Simulation summary

When Ir5La2Si4 [Fmmm, orthorhombic] is calculated with r2SCAN meta-GGA, the field gradient Vzz (La) is 9.09 ×10²¹ V/m², the field gradient's asymmetry (La) is 0.98, the quadrupole coupling size (La) is 45.3 MHz, the highest NQR line (La) is 8.71 MHz, the field gradient Vzz (Si) is -3.67 ×10²¹ V/m² and the field gradient's asymmetry (Si) is 0.89.

When TiMnIrSi [F-43m] is calculated with r2SCAN meta-GGA, the net moment is 0.00 μB/atom.

We ran r2SCAN meta-GGA on InAg2Sr3Ba3 [P-62m, hexagonal] and found that its mean Bader charge (Ba) is 0.96 e, its mean Bader charge (Sr) is 1.13 e, its mean Bader charge (Ag) is -1.83 e and its mean Bader charge (In) is -2.63 e.

We ran r2SCAN meta-GGA on Ca3Au14Bi [P3m1] and found that its states at the Fermi level per eV per atom of its element (Ca 3d) is 0.18, its states at the Fermi level per eV per atom of its element (Au 5d) is 0.066, its states at the Fermi level per eV per atom of its element (Bi 6s) is 0.028 and its states at the Fermi level per eV per atom of its element (Bi 6p) is 0.60.